First-principles data

* NaMoO2 (space group P-1, triclinic), neutral vacant sodium site (site 1 of 2), 32 atoms per supercell, pure elements as reference: SCAN+rVV10 (remark: doubtful: it includes the strain energy of another functional's geometry) ΔE_f 1.3 eV
* Ta4Al2CN (space group P-3m1), S substituting for N, 1 in 4: r2SCAN substitution energy E_sub 2.9 eV
* V4Mo5 (space group C2/m, monoclinic), neutral vacant molybdenum site (site 2 of 3), simulation box of 36 atoms: r2SCAN+rVV10 density of electronic states g(E) within roughly 0.4 eV on either side of the Fermi level 0.751 states/eV per atom
* ordered Hg0.6Zn0.4Te(010) surface (space group Imm2, orthorhombic), 11.2 Å slab: HSE06 calculated electronic band gap 1.5 eV
* AgCu2In4 (space group Fmm2, orthorhombic): LDA density of electronic states g(E) within roughly 0.4 eV on either side of the Fermi level 0.380 states/eV per atom
* Cu8GaSi2 (space group Immm, orthorhombic): LDA calculated electronic band gap 0.0 eV
* Ca2ZnO3 (space group Immm, orthorhombic), neutral vacant oxygen site (site 1 of 2), simulation box of 30 atoms: PBEsol+D3(BJ) calculated largest E_g near the Fermi energy 1.585 eV, calculated HOMO-LUMO energy gap ΔE_HL 0.852 eV
* AgNO3 (lunar caustic) (space group R-3c, rhombohedral): PBE0 calculated largest E_g near the Fermi energy 4.143 eV, calculated HOMO-LUMO energy gap ΔE_HL 4.143 eV
* CsC2N5 (space group C2/c), Ge substituting for C (2-fold site), 1 in 8: PBEsol substitution energy E_sub 3.2 eV
* Hg3ZrSe2Cl6 (space group P2_1/c, monoclinic), neutral vacant mercury site (site 2 of 2), simulation box of 24 atoms: LDA calculated HOMO-LUMO energy gap ΔE_HL 0.322 eV
* LaPdSn (space group Pnma, orthorhombic), zirconium dopant on a lanthanum site, 1 out of 8: r2SCAN+SOC density of electronic states g(E) within roughly 0.4 eV on either side of the Fermi level 0.608 states/eV per atom
* YSc6N7 (space group Immm): PBEsol density of electronic states g(E) within roughly 0.4 eV on either side of the Fermi level 0.044 states/eV per atom, arithmetic mean of the Voigt and Reuss shear moduli 156.7 GPa, Hill-averaged Young's modulus 374.6 GPa, Voigt-Reuss-Hill Poisson ratio ν_VRH 0.195
* ScMnFeB2 (space group I-4m2): MACE-MPA-0 (machine-learned potential) elastic stiffness constant C44 107.5 GPa, Voigt-Reuss-Hill Poisson ratio ν_VRH 0.267
* MgZn2S3 (space group Pmn2_1, orthorhombic), phosphorus dopant on a sulfur site (next to 1 Mg and 3 Zn), 1 out of 12: DD-r2SCANH calculated largest E_g near the Fermi energy 3.052 eV, calculated HOMO-LUMO energy gap ΔE_HL 0.000 eV
* ordered Ga0.75Al0.25Sb0.5As0.5 (space group Amm2, orthorhombic): PBEsol cell volume per atom 26 Å^3/atom
* Ti3MoRh2 (space group P4/mmm, tetragonal): PBEsol cell volume per atom 15 Å^3/atom
* Au2BrI, sheet: HISS (remark: doubtful) electron affinity 2.5 eV
* SnHfSe3 (space group P-1, triclinic), bismuth dopant on a hafnium site, 1 out of 6: rVV10 calculated HOMO-LUMO energy gap ΔE_HL 0.000 eV
* MgZnSn3O8 (space group Cm, monoclinic), neutral vacant tin site (site 1 of 2), simulation box of 26 atoms: HSE06 calculated largest E_g near the Fermi energy 1.905 eV, calculated HOMO-LUMO energy gap ΔE_HL 1.905 eV, cell spin magnetic moment 4 μB, largest local magnetic moment (spin contribution) 0.850 μB
* Sr2In2O5 (space group C2/m, monoclinic): r2SCAN ΔH_f -2.3 eV atom⁻¹
* Ca6Mg5Al (space group C2/m, monoclinic), zinc dopant on a magnesium site (site 1 of 3), 1 out of 10: rev-vdW-DF2 density of electronic states g(E) within roughly 0.4 eV on either side of the Fermi level 0.747 states/eV per atom
* Hg2ZnTe3 (space group I-4m2, tetragonal): Stillinger-Weber (force field) elastic stiffness constant C44 17.68 GPa, Voigt-Reuss-Hill Poisson ratio ν_VRH 0.344, longitudinal sound speed in the polycrystalline material 3.006 km/s, speed of sound (shear waves, polycrystal) 1.464 km/s, elastic Debye temperature θ_D 154.6 K
* TiMoS2Se2 (space group P3m1, trigonal), neutral fluorine in an interstitial position, 24 atoms per supercell, pure elements as reference: r2SCAN (remark: doubtful: it includes the strain energy of another functional's geometry) ΔE_f -2.4 eV
* CsCrSe2 (space group R-3m, rhombohedral), antimony dopant on a selenium site, 1 out of 14: DSH calculated largest E_g near the Fermi energy 0.624 eV, calculated HOMO-LUMO energy gap ΔE_HL 0.541 eV, cell spin magnetic moment 22 μB, largest local magnetic moment (spin contribution) 3.433 μB